Calculated properties

| formula | space group | system | method | remark | result | measured |
|---|---|---|---|---|---|---|
| Y2MnSe4 | Fd-3m | - | HSE | - | calculated widest gap in the density of states around E_F 1.618 eV; calculated HOMO-LUMO gap 1.618 eV; largest local spin magnetic moment μ_spin 4.576 Bohr magnetons | - |
| CrO2F2 | #14 | - | r²SCAN | doubtful: this method may have relaxed the cell to another structure than the given one | calculated widest gap in the density of states around E_F 3.056 eV; calculated HOMO-LUMO gap 3.056 eV | - |
| In2Al5Sb7 | I-4m2 | - | r2SCAN+D3(BJ)-ATM+SOC | - | calculated widest gap in the density of states around E_F 1.121 eV; calculated HOMO-LUMO gap 1.121 eV | - |
| VH4O2Cl2 | #12 | - | HSE | not the ground state; doubtful: it relaxed to a cell whose proportions differ from the given one's by over 8% | calculated widest gap in the density of states around E_F 3.787 eV; calculated HOMO-LUMO gap 3.787 eV; largest local spin magnetic moment μ_spin 2.431 Bohr magnetons | - |
| Cd6S2SeTe3 | #8 | neutral Se antisite on the S site (Se_S) (site 2 of 2), simulation box of 36 atoms | HSE | - | calculated widest gap in the density of states around E_F 1.395 eV; calculated HOMO-LUMO gap 1.395 eV | - |
| γ-TeO2 | P212121 | - | LDA+U | - | calculated widest gap in the density of states around E_F 2.998 eV; calculated HOMO-LUMO gap 2.998 eV | TeO2 (α, P41212): optical gap 3.75 eV |
| SnSi3Ge4 | #6 | - | r²SCAN | - | calculated widest gap in the density of states around E_F 0.363 eV; calculated HOMO-LUMO gap 0.363 eV | - |
| Sr2FeO3F | #107 | neutral vacancy on the O sublattice (V_O) (next to 1 Fe), simulation box of 28 atoms | HSE | - | calculated widest gap in the density of states around E_F 1.398 eV; calculated HOMO-LUMO gap 1.398 eV; net μ_spin per cell 0.000 Bohr magnetons; largest local spin magnetic moment μ_spin 3.992 Bohr magnetons | - |
| Cd2Zn2S3Se | R3m | In substituting for Cd (site 1 of 2), 1 in 8 | AM05 | - | calculated widest gap in the density of states around E_F 1.027 eV; calculated HOMO-LUMO gap 0.000 eV | - |
| Mo3S2Se4 | - | neutral vacancy on the Mo sublattice (V_Mo) (next to 1 S and 5 Se) in a sheet, simulation box of 27 atoms | r²SCAN | doubtful | calculated widest gap in the density of states around E_F 0.577 eV | - |
| FrHO | #36 | neutral O self-interstitial (O_i), simulation box of 36 atoms | HSE | doubtful | calculated widest gap in the density of states around E_F 2.252 eV | - |
| BaIrSbO6 | P312 | neutral O vacancy, 27-atom cell | HSE | doubtful | calculated widest gap in the density of states around E_F 0.654 eV | - |
| yttrium lutetium oxide YLuO3 | #148 | - | HSE | - | calculated widest gap in the density of states around E_F 6.021 eV; calculated HOMO-LUMO gap 6.021 eV | - |
| silver zinc aluminum fluoride Ag2ZnAlF7 | #74 | substitutional Hg on the Ag site (Hg_Ag) (8-fold site), site fraction 1/8 | vdW-DF-C09 | - | calculated widest gap in the density of states around E_F 1.115 eV; calculated HOMO-LUMO gap 0.000 eV | - |
| rubidium silver telluride RbAg3Te2 | #164 | neutral vacancy on the Te sublattice (V_Te), simulation box of 36 atoms | HSE | - | calculated widest gap in the density of states around E_F 2.201 eV; calculated HOMO-LUMO gap 2.201 eV | - |
| K2MgGeS4 | #5 | - | HSE | - | calculated widest gap in the density of states around E_F 4.172 eV; calculated HOMO-LUMO gap 4.172 eV | - |
| La2SnO5 | Pbam | S substituting for O (next to 4 La), 1 in 20 | HSE | - | calculated widest gap in the density of states around E_F 2.934 eV; calculated HOMO-LUMO gap 2.934 eV | - |
| MgCu2SnSe4 | I-42m | - | GGA-PBEsol | - | calculated widest gap in the density of states around E_F 0.248 eV; calculated HOMO-LUMO gap 0.000 eV | - |
| GeSi11 | #157 | neutral interstitial Li (Li_i), simulation box of 36 atoms | HSE | - | calculated widest gap in the density of states around E_F 0.874 eV; calculated HOMO-LUMO gap 0.000 eV | - |
| gallium bismuth telluride GaBiTe2 | #166 | substitutional P on the Te site (P_Te), site fraction 1/14 | r²SCAN | - | calculated widest gap in the density of states around E_F 0.268 eV; calculated HOMO-LUMO gap 0.000 eV | - |
| scandium indium nitride ScIn2N3 | #71 | neutral vacancy on the Sc sublattice (V_Sc), simulation box of 30 atoms | MS-B86bl | - | calculated widest gap in the density of states around E_F 0.917 eV; calculated HOMO-LUMO gap 0.000 eV | - |
| orthorhombic Sb2S3 | - | substitutional Ge on the Sb site (Ge_Sb) (3-fold site), site fraction 1/16 | r2SCAN+D3(BJ) | - | calculated widest gap in the density of states around E_F 0.775 eV; calculated HOMO-LUMO gap 0.521 eV | undoped Sb2S3 (Pnma): band gap 1.78 eV (direct) |
| Hf4S5Se3 | P3m1 | - | TASK | - | calculated widest gap in the density of states around E_F 1.551 eV; calculated HOMO-LUMO gap 1.551 eV | - |
| SnGeBi2Se5 | Cm | - | r²SCAN | - | calculated widest gap in the density of states around E_F 0.365 eV; calculated HOMO-LUMO gap 0.365 eV | - |
| chalcopyrite MgGeP2 | - | substitutional Zr on the Mg site (Zr_Mg), site fraction 1/10 | GW (G0W0 from r2SCAN) | - | calculated widest gap in the density of states around E_F 1.193 eV; calculated HOMO-LUMO gap 0.209 eV | undoped MgGeP2 (sphalerite, F-43m): band gap 2.0 eV |
| cadmium zinc sulfide Cd4ZnS5 | #82 | substitutional N on the S site (N_S) (next to 4 Cd), with 6.67% nitrogen | GGA-PBEsol | - | calculated widest gap in the density of states around E_F 1.029 eV; calculated HOMO-LUMO gap 0.000 eV | - |
| RbCl2F | #123 | neutral vacancy on the F sublattice (V_F), simulation box of 32 atoms | HSE | - | calculated widest gap in the density of states around E_F 2.399 eV; calculated HOMO-LUMO gap 2.399 eV; net μ_spin per cell 1 Bohr magnetons; largest local spin magnetic moment μ_spin 0.504 Bohr magnetons | - |
| lutetium titanium oxide Lu2TiO5 | #11 | - | GGA-PBEsol | doubtful: it relaxed to a cell whose proportions differ from the given one's by over 8% | calculated widest gap in the density of states around E_F 2.980 eV; calculated HOMO-LUMO gap 2.980 eV | - |
| titanium oxide TiO2 | #152 | substitutional Cl on the O site (Cl_O), site fraction 1/18 | vdW-DF-C09 | - | calculated widest gap in the density of states around E_F 3.401 eV; calculated HOMO-LUMO gap 0.000 eV | undoped TiO2 (phase not stated): band gap 3.0 eV (298 K) |
| Sn2Si4C5Ge | #3 | neutral Ge antisite on the Sn site (Ge_Sn), simulation box of 24 atoms | r²SCAN | - | calculated widest gap in the density of states around E_F 0.558 eV; calculated HOMO-LUMO gap 0.558 eV | - |
| Na4BrI3 | #221 | neutral vacancy on the Br sublattice (V_Br), simulation box of 32 atoms | HSE | - | calculated widest gap in the density of states around E_F 3.787 eV; calculated HOMO-LUMO gap 0.339 eV; net μ_spin per cell 1 Bohr magnetons; largest local spin magnetic moment μ_spin 0.008 Bohr magnetons | - |
| sinoite (Si2N2O) | - | substitutional Ru on the Si site (Ru_Si), with 12.5% ruthenium | GGA-PBEsol | doubtful | calculated widest gap in the density of states around E_F 1.491 eV | - |